First-principles data

the gas-phase dissociative electron attachment e⁻ + CF2ClI → CF2Cl + I⁻ was studied in r2SCAN-D4//ωB97X-D3(BJ) (remark: not checked against measurements), where its thermodynamic threshold energy at 0 K equals -1.06 eV.